{"compound": "Mn2Ir", "space_group": "Cmmm", "system": "(511) surface", "method": "DFT-r2SCAN", "surface energy σ [J m-2]": 2.4}
{"compound": "ZnAl", "space_group": "R-3m", "system": "(10-17) surface", "method": "r²SCAN+D4", "surface energy σ [J m-2]": 0.9}